inverse spinel magnesium gallium oxide [No. 74], zinc dopant on a gallium site (6-fold site), 1 out of 8 | PBEsol | substitution energy 2.96 eV